First-principles data

crystal; space group; case; functional; remark; result
(010)-oriented orthorhombic Ga2CrSb2 surface; Ibam, No. 72; 11.7 Å thin film; DFT (LDA); doubtful; spin polarization ratio near the Fermi energy 39.77 %
(110)-oriented tetragonal Ni2PdFe2Mn surface; P4/mmm, No. 123; 3.7 Å thin film; DFT-r2SCAN; doubtful; spin polarization ratio near the Fermi energy -65.99 %
triclinic PVS4; P-1, No. 2; neutral vanadium vacancy (Vac_{V}), 36-atom host supercell; N12; doubtful: the cells may be in different spin or electronic states, so their differences needn't come from the stated change; "spin polarization ratio near the Fermi energy -3.72 %; net magnetic moment of the simulation cell (spin only) 0.558 μB; largest on-site spin moment 0.393 μB"
tetragonal SnRh2Cr; I4/mmm, No. 139; neutral chromium vacancy (V_{Cr}), 32-atom host supercell; DFT-PBEsol; -; "spin polarization ratio near the Fermi energy 8.31 %; net magnetic moment of the simulation cell (spin only) 2.59 μB; largest on-site spin moment 2.637 μB"
(11-20)-oriented trigonal Al2CeGe2 surface; P-3m1, No. 164; 8.5 Å thin film; DFT-PBEsol; doubtful; spin polarization ratio near the Fermi energy 61.44 %
(10-10)-oriented hexagonal AlCoU surface; P-62m, No. 189; 22.3 Å thin film; DFT-PBEsol; -; spin polarization ratio near the Fermi energy 49.38 %
tetragonal Cr8N; P4_2/mnm, No. 136; neutral nitrogen vacancy (V_{N}), 36-atom host supercell; DFT-r2SCAN; doubtful; "spin polarization ratio near the Fermi energy -18.03 %; net magnetic moment of the simulation cell (spin only) 1.709 μB; largest on-site spin moment 2.219 μB"
(11-20)-oriented rhombohedral Cu5NiPt2 surface; R3m, No. 160; 6.6 Å thin film; DFT-r2SCAN; doubtful; spin polarization ratio near the Fermi energy -14.01 %
tungsten; -; substitutional gadolinium (Gd_{W}), 1 out of 32; DFT-r2SCAN; -; "spin polarization ratio near the Fermi energy -2.13 %; net magnetic moment of the simulation cell (spin only) 7.026 μB; largest on-site spin moment 7.066 μB"
tetragonal W2Mo2TiHfO18; I4mm, No. 107; -; HISS; -; spin polarization ratio near the Fermi energy -97.33 %
CaTi2O4-type ferrosoferric oxide; -; silicon substituting for iron (Si_{Fe}) (site 1 of 2), 1 out of 18; DFT-r2SCAN; "not the ground state; doubtful: the cells may differ in a second way, such as a distortion that only some of them made, so their differences needn't come from the stated change"; spin polarization ratio near the Fermi energy -97.82 %
cubic AlCoIrTi; F-43m, No. 216; copper substituting for iridium (Cu_{Ir}), 1 out of 8; BEEF-vdW; doubtful: the average over energy may be far from the value at the Fermi level itself, and can even change the other way; spin polarization ratio near the Fermi energy 42.22 %
cubic Ga12FeY4; Im-3m, No. 229; neutral yttrium vacancy (V_{Y}), 34-atom host supercell; DFT-PBEsol; -; "spin polarization ratio near the Fermi energy -13.16 %; largest on-site spin moment 1.313 μB"
PtCo2; -; (001)-oriented slab, slab thickness of about 11 Å; WC; doubtful; spin polarization ratio near the Fermi energy -76.29 %
C15 Pt2Er; -; zirconium substituting for erbium (Zr_{Er}), 1 out of 8; DFT-r2SCAN; not the ground state; "spin polarization ratio near the Fermi energy -60.80 %; largest on-site spin moment 2.771 μB"
Pd9NiIn2; P4/mmm; Cu substituting for Pd (site 3 of 4), 1 in 18; DFT-HSE06; doubtful; "spin polarization ratio near the Fermi energy -29.33 %; net magnetic moment of the simulation cell (spin only) 4.066 μB; largest on-site spin moment 1.071 μB"